Calculated properties

r²SCAN predicts that Th2SbPTe2 [P-4m2] has a density of states within about 0.2 eV of the Fermi energy of 0.299 states/eV per atom.
GGA-PBEsol gives AuCu3Sn4 [C2/m] (+4.5% shear strain between [010] and [100]) a density of states within about 0.2 eV of the Fermi energy of 0.319 states/eV per atom and an E_strain of 4.921 meV atom⁻¹.
HSE06@PBE predicts that a two-dimensional crystal of Hf2S3Se (uniaxially strained in-plane by +3%, normal to a shortest lattice vector) has a conduction band minimum below the vacuum level of 4.65 eV.
r²SCAN predicts that InAg [P4/mmm] (under biaxial strain of +2% in the (110) plane) has a theoretical Eg of 0.00 eV.
WC predicts that HfH2 (hafnium(II) hydride) [I4/mmm] (at the lattice parameters of TiH2) has a theoretical Eg of 0.00 eV.
SevenNet-0+D3(BJ) (machine-learned potential) gives Ba3ZrPb2O9 [P-3m1] a bulk modulus B of 116 GPa.
r²SCAN predicts that Sn2VHfS8 [C2/m] (at the lattice parameters of TiVSn2S8) has a density of states within about 0.4 eV of the Fermi energy of 0.258 states/eV per atom, a spin polarization P close to the Fermi level of 64.30 % and a max. atomic spin moment ms of 1.089 Bohr magnetons.
r²SCAN predicts that Cu5Ge2 [R-3m] has a density of states within about 0.2 eV of the Fermi energy of 0.300 states/eV per atom.